Simulation summary

When CN2Nb2Ta in P3m1 is calculated with r2SCAN meta-GGA, the V/N is 11 Å^3/atom.